## ordered Ca2Si0.5Ge0.5O4 (space group #65)
r²SCAN results
energy relative to the composition-weighted average of Ca2SiO4 and Ca2GeO4 in their I4/mmm forms: 0.456 meV atom⁻¹